DFT results

| compound | symmetry | case | method | theoretical widest gap near the Fermi level [eV] | theoretical gap between filled and empty levels [eV] |
|---|---|---|---|---|---|
| S3 Se1 W2 | P-3m1 | - | DFT-LDA | 0.755 | 0.755 |
| Al3 As1 P2 | C222 | neutral antisite arsenic on the aluminum sublattice (next to 2 As and 2 P), 24-atom cell | GGA-PBEsol | 0.275 | 0.000 |